Computed values

Within DFT-PBE, Co3 Fe1 Ni3 Pt1 (P4mm, No. 99) (ε_[001] = +2%, uniaxial) is found to have a unit cell dimension a of 3.584 angstrom, a lattice parameter c of 7.310 angstrom, a density ρ of 10.68 g cm⁻³, an average nearest-neighbor distance ⟨d<sub>NN</sub>⟩ of 2.523 angstrom, a shortest Ni–neighbor distance in the first coordination shell of 2.516 angstrom and a maximum first-shell bond length around nickel of 2.623 angstrom. WMoN2 (P63/mmc) (+2% uniaxial strain along [1-100]) was studied in DFT (LDA), where its average volume per atom equals 9.9 A^3/atom. Ge3SiO8 (C2/m) was studied in DFT-PBE, where its theoretical E<sub>g</sub> equals 2.37 eV. pyrophanite (MnTiO3) (R-3) (+2% uniaxial strain along [0001]) was studied in MACE-MPA-0 (machine-learned potential), where its energy difference ΔE with respect to the unstrained lattice equals 2.722 meV/atom and its uniaxial normal stress (compression negative) equals 3.836 GPa. monoclinic Ba<sub>2</sub>BiTaO<sub>6</sub> ((001) in-plane biaxial strain of +1%, no out-of-plane cell relaxation) was studied in DFT-PBEsol, where its energy difference ΔE with respect to the unstrained lattice equals 2.564 meV/atom and its average of the two in-plane principal stresses (tension taken as positive) equals 2.781 GPa. Within MACE-MPA-0 (machine-learned potential), stannous sulfide (P-6m2, No. 187) (remark: without LO-TO splitting) is found to have a highest optical phonon frequency at Γ of 103 1/cm. Within DFT-PBEsol, Pb3 S1 Se2 (Immm, No. 71) (remark: doubtful: it includes the strain energy of another functional's geometry) is found to have a ΔE<sub>f</sub> of -0.54 eV/atom. As1 Ir1 Ni1 (P4/nmm, No. 129) was studied in PET-OMat-S (machine-learned potential), where its ΔE<sub>f</sub> equals -0.07 eV/atom. Ca2TiNbSe6 (P-3m1) was studied in DFT-r2SCAN (remark: doubtful: it includes the strain energy of another functional's geometry), where its ΔE<sub>f</sub> equals -1.31 eV/atom. Within DFT-PBE, an atomically thin sheet of niobium(IV) selenide is found to have a density of states N(E) averaged over approximately E<sub>F</sub> ± 0.2 eV of 0.700 states/eV per atom and an average in-plane Young's modulus of the sheet of 72.05 N/m. As1 Nb4 P5 Ta2 (Imm2, No. 44) (-0.75% (001) biaxial strain) was studied in PET-OMAD-S (machine-learned potential), where its average volume per atom equals 15.7 A^3/atom. Within PET-OMat-S+D3(BJ) (machine-learned potential), Al1 Ga2 In3 P6 (P3m1, No. 156) is found to have a lowest optical-branch frequency at the BZ center (negative for an imaginary mode) of 36.17 1/cm.